{"formula": "amorphous InGaZnO4", "case": "In atom (bonded to 6 O; 3.03 Å from the defect) at interstitial H (charge -1; as a hydroxyl; nearest metals Ga at 2.6 Å, Zn at 2.6 Å, Zn at 2.7 Å, In at 3.0 Å and Ga at 3.2 Å)", "xc": "LAK on r2SCAN geometries", "remark": "such values missed their lab check, which had only other elements; a learned potential made the glass; it may ionize in a larger cell; metals trap two of the electrons, and in HSE06 such forms are almost never as stable as charge +1; includes a lasting rearrangement of the glass; the sign means little, as η is near 1", "¹¹⁵In nuclear quadrupole coupling constant (C_Q) [MHz]": -180}